First-principles data

formula; space group; case; theory; result
ordered Ge₁.₅Si₁.₅N₄; R3; (0001) biaxial strain, ε∥ = +1.5%, ε⊥ = 0; PBEsol; "energy difference ΔE with respect to the unstrained lattice 7.999 meV atom⁻¹; avg. in-plane stress (+ = tension) 8.065 GPa"
AgSnTlS3; Cmcm; +1.6% biaxial strain in the (001) plane, other dimensions held; HSE06; calculated VBM–CBM gap 1.00 eV
C2H6O6; P21/c; at 6 GPa; HSE06+BSE; "electron–hole binding energy of the lowest direct excitonic state 2.932 eV; lowest bright exciton energy 4.391 eV; refractive index at 589 nm including excitonic effects 1.716"
ZrSiC₂; P3m1; biaxially strained by -0.75% in the (0001) plane; rVV10; calculated VBM–CBM gap 0.30 eV
AgYIn2I6; R3; on the lattice of KYIn2I6; r2SCANh; calculated direct band gap 3.443 eV
MgAl₂O₄; R3m; ε = -3.6% along [112̄0], all other strain components zero; PBEsol; calculated VBM–CBM gap 4.78 eV
Y₂Ga₂Ge₂N; I4/mmm; -; PET-OMAD-S (machine-learned potential); "Hill shear modulus 48.66 GPa; isotropic Young's modulus in the Voigt–Reuss–Hill (VRH) scheme 122.9 GPa; elastic stiffness c11 137.7 GPa; elastic stiffness c12 67.55 GPa; elastic stiffness c13 43.46 GPa; elastic stiffness c33 195.7 GPa"
CTe₂; Pbcn; at 1 GPa; HSE06+D3(BJ); "calculated direct band gap 0.765 eV; hole conductivity effective mass (directional harmonic mean) 0.203 mₑ"
Y₃Pd₂In₃; P6̄2m; biaxially strained by -2.4% in the (0001) plane; r2SCAN+D3(BJ); atomic volume 22.6 Å3/atom
Na2ZnSiSe4; I-4; -; PBEsol; atomic volume 25.1 Å3/atom
PdIn₂Br₄Cl₂; I4/mmm; uniaxially strained by -1.5% along [001]; PBEsol+DMFT; "largest paramagnetic-state d-shell local moment at long times 0.029 Bohr magnetons; largest unscreened (instantaneous) d-shell local moment 1.021 Bohr magnetons; ratio of the quasiparticle effective mass to the band mass 1.019"
Ba3Bi2Sb4; C2/c; -; PET-OMAD-S+D3(BJ) (machine-learned potential); atomic volume 35.3 Å3/atom
Ti₃Au; P4/mmm; fixed Zr₃Au cell; HSE06; "electronic density of states near the Fermi level (within about 0.2 eV) 0.628 states/eV per atom; average band velocity magnitude at EF 2.724 10⁵ m/s"
Ge₈SiC₇; P3m1; at 1 GPa; LDA+SOC; calculated VBM–CBM gap 0.00 eV
Co₅Cu₂; Immm; -; PBEsol+DMFT; calculated VBM–CBM gap 0.00 eV
CaCdTi₄O₈; Amm2; -; LDA; electronic density of states near the Fermi level (within about 0.4 eV) 0.448 states/eV per atom